## zinc blende GaN with Zn on 6.25% of the cation sites and W on 2.08% of the cation sites, stress-free, one quasi-random Ga44Zn3WN48 cell
PBEsol results
remark: not checked against measurements
cell length a: 4.510 Å